Calculated properties

Au4AgCu2Sn5 (space group No. 156), neutral V_Au center (site 2 of 4), supercell of 36 atoms; DFT-r2SCAN; average DOS within approximately ±0.4 eV of the Fermi level: 0.376 states/eV per atom
Y6BS5(010) (space group No. 12), 11.6 Å thick film; HISS (remark: doubtful: it includes the strain energy of another functional's geometry); surface energy γ: 1.1 J m-2
YMn6Ge6(10-11) (space group No. 191), 11.6 Å thick film; DFT-PBEsol; electron work function: 4.6 eV
Sr2Pd(101) (space group No. 140), 10.1 Å thick film; DFT-PBEsol; average DOS within approximately ±0.2 eV of the Fermi level: 0.617 states/eV per atom